First-principles data

formula, space group, case, functional, result
BaLaON, "Pca2_1, #29", at a temperature of 300 K, r2SCAN meta-GGA, "κ-weighted median phonon group velocity for transport along the least conductive direction 1.5 km/s; median τ_ph (heat carriers, lowest-κ direction) 16 ps"
monoclinic SiAs, C2/m, at 600 K, r2SCAN+rVV10, "median v_g (heat carriers, highest-κ direction) 2.3 km/s; median lifetime of the phonons responsible for heat conduction along the easiest heat-flow direction 19 ps"
Zn2HfO4, "C2/m, #12", at a temperature of 300 K, r2SCAN meta-GGA, "κ-weighted median phonon group velocity for transport along the least conductive direction 1.7 km/s; median τ_ph (heat carriers, lowest-κ direction) 24 ps"
SrPdO3, "Cmcm, #63", at a temperature of 600 K, r2SCAN meta-GGA, "median v_g (heat carriers, highest-κ direction) 2.6 km/s; median lifetime of the phonons responsible for heat conduction along the easiest heat-flow direction 4.6 ps"
Al2Si4O10(O2), P-1, at 300 K, r2SCAN+rVV10, "κ-weighted median phonon group velocity for transport along the least conductive direction 2.0 km/s; median τ_ph (heat carriers, lowest-κ direction) 33 ps"
arsenic dioxide (AsO2), "P-1, #2", at a temperature of 600 K, r2SCAN+rVV10, "κ-weighted median phonon group velocity for transport along the least conductive direction 1.4 km/s; median τ_ph (heat carriers, lowest-κ direction) 8.5 ps"
α-MgCl2, R-3m, at 300 K, r2SCAN+rVV10, "κ-weighted median phonon group velocity for transport along the least conductive direction 1.9 km/s; median τ_ph (heat carriers, lowest-κ direction) 17 ps"
LaCo3O6, C2/m, at 600 K, r2SCAN+U, "κ-weighted median phonon group velocity for transport along the least conductive direction 2.9 km/s; median τ_ph (heat carriers, lowest-κ direction) 9.6 ps"
La2MnCuAs2O2, "P-4m2, #115", at a temperature of 300 K, r2SCAN meta-GGA, "κ-weighted median phonon group velocity for transport along the least conductive direction 1.9 km/s; median τ_ph (heat carriers, lowest-κ direction) 37 ps"
Li2PdO2, "Immm, #71", at a temperature of 300 K, r2SCAN meta-GGA, "median v_g (heat carriers, highest-κ direction) 3.5 km/s; median lifetime of the phonons responsible for heat conduction along the easiest heat-flow direction 7.6 ps"
GeAsSe, "Pnna, #52", at a temperature of 300 K, r2SCAN+rVV10, "κ-weighted median phonon group velocity for transport along the least conductive direction 1.2 km/s; median τ_ph (heat carriers, lowest-κ direction) 49 ps"
ordered W0.5Mo0.5Se1.5S0.5, "P3m1, #156", at a temperature of 600 K, r2SCAN+rVV10, "κ-weighted median phonon group velocity for transport along the least conductive direction 1.4 km/s; median τ_ph (heat carriers, lowest-κ direction) 73 ps"
KLaGeS4, "P2_1, #4", at a temperature of 300 K, r2SCAN+rVV10, "median v_g (heat carriers, highest-κ direction) 1.5 km/s; median lifetime of the phonons responsible for heat conduction along the easiest heat-flow direction 6.8 ps"
Nd3AgSiS7, "P6_3, #173", at a temperature of 600 K, r2SCAN meta-GGA, "median v_g (heat carriers, highest-κ direction) 1.8 km/s; median lifetime of the phonons responsible for heat conduction along the easiest heat-flow direction 5.3 ps"
Sn2SeS3, Cm, at 600 K, r2SCAN+rVV10, "median v_g (heat carriers, highest-κ direction) 2.5 km/s; median lifetime of the phonons responsible for heat conduction along the easiest heat-flow direction 7.8 ps"
MnFeSi2O6, "C2/c, #15", at a temperature of 300 K, r2SCAN+U, "median v_g (heat carriers, highest-κ direction) 2.5 km/s; median lifetime of the phonons responsible for heat conduction along the easiest heat-flow direction 3.0 ps"
MgNi4O8, "R-3m, #166", at a temperature of 600 K, r2SCAN+U, "κ-weighted median phonon group velocity for transport along the least conductive direction 2.3 km/s; median τ_ph (heat carriers, lowest-κ direction) 11 ps"
Mn3AlTe6, "Pm, #6", at a temperature of 300 K, r2SCAN+rVV10, "median v_g (heat carriers, highest-κ direction) 1.1 km/s; median lifetime of the phonons responsible for heat conduction along the easiest heat-flow direction 9.4 ps"
Y2HfO5, "Pnma, #62", at a temperature of 300 K, r2SCAN meta-GGA, "κ-weighted median phonon group velocity for transport along the least conductive direction 2.2 km/s; median τ_ph (heat carriers, lowest-κ direction) 22 ps"
CdGa4As4Se, "R3m, #160", at a temperature of 300 K, r2SCAN meta-GGA, "κ-weighted median phonon group velocity for transport along the least conductive direction 2.1 km/s; median τ_ph (heat carriers, lowest-κ direction) 77 ps"
indium antimonate (InSbO4), "Cmmm, #65", at a temperature of 600 K, r2SCAN meta-GGA, "median v_g (heat carriers, highest-κ direction) 3.4 km/s; median lifetime of the phonons responsible for heat conduction along the easiest heat-flow direction 5.7 ps"
tetradymite-type Bi2Te2Se, "R-3m, #166", at a temperature of 300 K, r2SCAN+rVV10, "median v_g (heat carriers, highest-κ direction) 1.1 km/s; median lifetime of the phonons responsible for heat conduction along the easiest heat-flow direction 24 ps"
MgIn2F8, C2/m, at 300 K, r2SCAN meta-GGA, "κ-weighted median phonon group velocity for transport along the least conductive direction 1.6 km/s; median τ_ph (heat carriers, lowest-κ direction) 4.2 ps"
AsP3, "Cm, #8", at a temperature of 600 K, r2SCAN+rVV10, "κ-weighted median phonon group velocity for transport along the least conductive direction 1.2 km/s; median τ_ph (heat carriers, lowest-κ direction) 15 ps"